Simulation summary

InZnLuY (I-4m2) was studied in r2SCAN, where its calculated bandgap energy equals 0.0 eV.

ilmenite-type LiNbO3 (R-3) (+0.5% biaxial strain in the (0001) plane) was studied in r2SCAN, where its calculated bandgap energy equals 4.4 eV. As measured, LiNbO3 (R3c) has an optical gap of 3.9 eV (single crystal, 298 K, approximate, absorption edge near 320 nm, undoped, unreduced).

CdK2GeSe4 (I-4) was studied in HSE06, where its calculated bandgap energy equals 2.6 eV.

Within HSE06, Au3B2 (R-3c) (keeping the Pt3B2 lattice) is found to have a calculated bandgap energy of 0.0 eV.